{"formula": "Co", "sg": "P63/mmc", "case": "under [2-1-13] uniaxial tensile stress", "xc": "PBEsol", "total magnetization per 2-atom cell under 0% tensile strain [Bohr magnetons]": 3.14, "total magnetization per 2-atom cell under 1% tensile strain [Bohr magnetons]": 3.15, "total magnetization per 2-atom cell under 2.5% tensile strain [Bohr magnetons]": 3.17, "total magnetization per 2-atom cell under 5% tensile strain [Bohr magnetons]": 3.2, "total magnetization per 2-atom cell under 7.5% tensile strain [Bohr magnetons]": 3.22}
{"formula": "CoFe intermetallic", "sg": "Pm-3m", "case": "shear plane (110), shear direction [1-11], remaining stresses zero", "xc": "PBEsol", "μ_tot per 2-atom cell (shear strain γ = 0%) [Bohr magnetons]": 4.46, "μ_tot per 2-atom cell (shear strain γ = 1.4%) [Bohr magnetons]": 4.46, "μ_tot per 2-atom cell (shear strain γ = 3.5%) [Bohr magnetons]": 4.45, "μ_tot per 2-atom cell (shear strain γ = 7%) [Bohr magnetons]": 4.44, "μ_tot per 2-atom cell (shear strain γ = 10.5%) [Bohr magnetons]": 4.41, "μ_tot per 2-atom cell (shear strain γ = 14%) [Bohr magnetons]": 4.36}